First-principles data

We ran PBEsol on CsErS2 [R-3m] (remark: without LO-TO splitting) and found that its ω_max(Γ) is 258 cm-1.
When Cd2CuMgSe4 [I-42m] is calculated with MACE-MPA-0 (machine-learned potential), the C44 is 21.31 GPa, the maximum zone-centre phonon frequency ω_max of the modelled cell is 240.0 cm-1, the Poisson's ratio (Hill) is 0.347, the polycrystalline longitudinal elastic wave velocity vl is 3.544 km/s, the shear sound speed (polycrystalline) is 1.716 km/s and the Debye temperature ΘD from the average sound velocity is 190.3 K.